Calculated properties

| formula | space group | system | theory | remark | result |
|---|---|---|---|---|---|
| a-SiO2 with OH coverage of 4.1 nm⁻² | - | Al atom (bonded to C and 2 Cl, and to O of the surface) of intact adsorbed AlMeCl2, adsorbate coverage of 0.69 per nm² | HSE06 ΔSCF on r2SCAN+rVV10 geometries | its lab check passed, but had no case like this; one small patch, and a learned potential made the glass; the surface is metastable, as it has a lower form; its calibration, in a metal, may not carry over | core-level Al 2p3/2 binding energy (from the vacuum level of the adsorbate-free surface, calibrated to one measured line) 80.16 eV |
| clean W(110) surface | - | inhibitor layer of aniline (bound by aniline → C6H6N* + ½ H2), lateral cell area 1.48 nm², 0.7 molecules per square nanometre | r2SCAN+rVV10 | - | work function 4.14 eV |
| reduced-density amorphous InGaZnO4 (ρ = 5.53 g cm⁻³) | - | O atom (bonded to 2 Ga; 2.30 Å from the defect) at an O vacancy holding two H (charge +2; as one H on metal and a hydroxyl; the missing O was bonded to 2 In and 2 Zn; nearest metals In at 1.9 Å, In at 2.1 Å, Zn at 2.4 Å, Zn at 3.1 Å and Ga at 3.6 Å) | LAK on r2SCAN geometries | such values missed their lab check; a learned potential made the glass | quadrupole coupling C_Q of ¹⁷O -5.49 MHz |
| trimethylgallium, Ga(CH3)3, on bare Ru(0001) | - | coverage 0.99 per nm², reacted: split into GaCH3 (on Ru) and 2 × CH3 (on Ru), 2 Ga-C bonds opened | r2SCAN+rVV10 | this method missed its lab check; other products may be lower | reactive adsorption energy from the gas (negative if exothermic) -3.60 eV |
| cubic silicon (Si) | Fd-3m, no. 227 | Ni dopant on the Si lattice site at the positive (interstitial) Frank partial, Burgers vector 1/3⟨111⟩, line along ⟨110⟩, fault plane (111), core structure: 5/7 ring, with every atom fourfold, one defect per 15.4 Å of line | r2SCAN | not checked against measurements | transition level above the bulk valence band (+1/0, in the bulk) 0.09 eV; transition level above the bulk valence band (0/-1, in the bulk) 0.42 eV |
| H2(ads) → 2 H(ads) on Mo(321) with 13.5 preadsorbed H atoms per nm² | - | A = 1.11 nm² | r2SCAN+rVV10//rev-vdW-DF2 | not checked against measurements | reaction energy (each species adsorbed separately) -0.74 eV |
| GaMe3 adsorbed on bare monoclinic HfO2(-111) | - | coverage 0.76 × 10¹⁴ cm⁻², molecular state | RPBE-D3//r2SCAN+rVV10 | not checked against measurements | adsorption energy (negative if bound) -1.09 eV |
| rhombohedral molybdenum disulphide | - | Si at the Mo position (Si_Mo) | r2SCAN+rVV10 with HSE06 band edges | - | highest stable charge 0.00 e; lowest stable charge -2 e |